First-principles data

| Crystal | System | Functional | Remark | Relative energy of the parent bulk polymorph, referenced to bulk monoclinic P21/c [meV per cation] |
|---|---|---|---|---|
| a free-standing (011) film of 8 cation layers cut from polar orthorhombic (Pca21) Hf0.5Zr0.5O2 | polar axis c, Hf and Zr in alternate planes, with 3 NH3 taken up on each face per 37 Å² cell | r2SCAN+rVV10 | not checked against measurements | 38.7 |
| free-standing (001) slab of polar orthorhombic (Pca21) HfO2 with 5 cation layers | c as the polar axis, unpassivated, surface polarity assigned as cleaved | PBEsol on r2SCAN+rVV10 geometries | not checked against measurements | 60.0 |
| a free-standing (001) film of 2 cation layers cut from polar orthorhombic (Pca21) ZrO2 | polar axis c, bare, faces named by its polarization as cut | LDA on r2SCAN+rVV10 geometries | not checked against measurements | 40.1 |